DFT results

compound; case; functional; remark; result
amorphous In-Ga oxide (In:Ga = 2:1); "In atom (bonded to 5 O; 3.84 Å from the defect) at an O vacancy (charge 0; the missing O was bonded to 2 In and 2 Ga; nearest metals Ga at 1.6 Å, In at 2.1 Å, Ga at 2.2 Å, In at 2.4 Å and Ga at 3.4 Å)"; HSE06 on r2SCAN geometries; "such values missed their lab check, which had only other elements; a learned potential made the glass; the structure isn't a minimum in HSE06"; nuclear quadrupole interaction constant C_Q(¹¹⁵In) 146 MHz
non-crystalline In-Ga oxide of metal composition In:Ga = 1:2; "In atom (bonded to 6 O; 3.39 Å from the defect) at an O vacancy holding one H (charge +1; as H on metal; the missing O was bonded to 1 In and 2 Ga; nearest metals Ga at 1.7 Å, In at 2.0 Å, Ga at 2.6 Å, Ga at 3.3 Å and In at 3.4 Å)"; LAK on r2SCAN geometries; "such values missed their lab check, which had only other elements; a learned potential made the glass"; nuclear quadrupole interaction constant C_Q(¹¹⁵In) 229 MHz
non-crystalline In-Zn oxide of metal composition In:Zn = 2:1; "In atom (bonded to 5 O; 3.96 Å from the defect) at interstitial H (charge +1; as a hydroxyl; nearest metals Zn at 2.4 Å, In at 2.6 Å, In at 2.8 Å, In at 2.8 Å and In at 3.4 Å)"; r²SCAN; "such values missed their lab check, which had only other elements; a learned potential made the glass; includes a lasting rearrangement of the glass"; "nuclear quadrupole interaction constant C_Q(¹¹⁵In) 178 MHz; asymmetry parameter η of the electric field gradient tensor 0.35"
amorphous In-Ga-Zn oxide (In:Ga:Zn = 3:1:1); "In atom (bonded to 6 O; to 5 O without the defect; 3.07 Å from the defect) at an O vacancy holding one H (charge +1; as H on metal; the missing O was bonded to 4 In; nearest metals In at 2.1 Å, In at 2.3 Å, In at 2.3 Å, In at 2.5 Å and In at 3.1 Å)"; r²SCAN; "such values missed their lab check, which had only other elements; a learned potential made the glass"; "nuclear quadrupole interaction constant C_Q(¹¹⁵In) 213 MHz; asymmetry parameter η of the electric field gradient tensor 0.76"
amorphous In-Zn oxide (In:Zn = 5:1); "In atom (bonded to 5 O and 1 H; to 6 O without the defect; 2.00 Å from the defect) at an O vacancy holding two H (charge +2; as one H on metal and a hydroxyl; the missing O was bonded to 3 In; nearest metals In at 2.0 Å, In at 2.1 Å, In at 2.3 Å, Zn at 3.4 Å and In at 3.6 Å)"; LAK on r2SCAN geometries; "such values missed their lab check, which had only other elements; a learned potential made the glass"; nuclear quadrupole interaction constant C_Q(¹¹⁵In) 69 MHz
non-crystalline In-Ga oxide of metal composition In:Ga = 3:1; In atom (bonded to 6 O at 2.12 to 2.36 Å) (the lower in coupling of 2 such), defect-free, quenched sample 6; r2SCAN with semicore states; "such values missed their lab check, which had only other elements; a learned potential made the glass"; nuclear quadrupole interaction constant C_Q(¹¹⁵In) -162 MHz
amorphous In-Ga-Zn oxide (In:Ga:Zn = 10:1:1); "In atom (bonded to 6 O; 2.89 Å from the defect) at interstitial H (charge -1; as a hydroxyl; nearest metals In at 2.6 Å, In at 2.6 Å, In at 2.8 Å, In at 2.9 Å and Zn at 2.9 Å)"; LAK on r2SCAN geometries; "such values missed their lab check, which had only other elements; a learned potential made the glass; metals trap two of the electrons, and in HSE06 such forms are almost never as stable as charge +1; includes a lasting rearrangement of the glass"; nuclear quadrupole interaction constant C_Q(¹¹⁵In) 306 MHz
In2O3 with an amorphous structure; "In atom (with a share of the trapped electrons; neighbours O at 2.07, 2.12, 2.17 and 2.50 Å; nearest metal In at 2.89 Å; 1.9 Å from the defect) at an O vacancy with one H 3.3 Å away (charge -1; as H on metal; the missing O was bonded to 3 In; the metals nearest to the vacant site are In at 1.4 Å, In at 1.9 Å, In at 2.3 Å, In at 3.1 Å and In at 3.8 Å)"; r²SCAN; "such values missed their lab check, which had only other elements; a learned potential made the glass; metals trap two of the electrons, and in HSE06 such forms are almost never as stable as charge +1; the sign means little, as η is near 1"; "nuclear quadrupole interaction constant C_Q(¹¹⁵In) -157 MHz; asymmetry parameter η of the electric field gradient tensor 0.97"